When SiHCl3 adsorbed on Si-terminated tetragonal MoSi2(112) precovered with 16.9 F per nm² (1.24 nm² cell) is calculated with rev-vdW-DF2 (remark: the surface itself rearranges; may include a further rebuilding of the surface), the net QTAIM charge on the adsorbate is 0.04 e, the work function change upon adsorption, ΔΦ is -0.31 eV and the maximum harmonic vibrational wavenumber of the adsorbate is 2238 cm-1.
When a Ga atom (neighbours O at 1.84, 1.85 and 1.87 Å; H at 1.64 Å; nearest metal Zn at 3.01 Å; 1.64 Å from the defect) at an O vacancy holding two H (charge +2; as one H on metal and a hydroxyl; the missing O was bonded to 1 In, 1 Ga and 1 Zn; nearest metals Zn at 1.7 Å, Ga at 2.0 Å, In at 2.8 Å, Zn at 3.3 Å and Zn at 3.3 Å) in amorphous InGaZnO_x (In/Ga/Zn molar ratio 5/1/6) is calculated with LAK on r2SCAN geometries (remark: such values missed their lab check; a learned potential made the glass), the C_Q (e²qQ/h) of ⁷¹Ga is -15.2 MHz and the EFG tensor asymmetry is 0.33.
When Chevrel-phase TlMo6Se8 (DFT-r2SCAN optimised crystal structure) is calculated with HSE06 + Boltzmann transport with a constant relaxation time (remark: the same calculation in r2SCAN missed its lab check on Hall coefficients for a constant mean free path; a component's sign depends on the scattering that is assumed), the weak-field ordinary Hall coefficient at 295 K with the magnetic field along the a axis is 7.93 ×10⁻¹⁰ m³/C, the ordinary Hall coefficient R_0 in the low-field limit (T = 295 K, H ∥ c, negative for electrons) is 13.6 ×10⁻¹⁰ m³/C and the direction-averaged ordinary low-field Hall coefficient R_H at 295 K (negative for electrons) is 9.82 ×10⁻¹⁰ m³/C.
We ran r2SCAN+rVV10//rev-vdW-DF2 on CHNH* → CNH* + H* on Al/Rh-terminated RhAl(110) (remark: not checked against measurements) and found that its energy of reaction with all species adsorbed separately is 0.07 eV.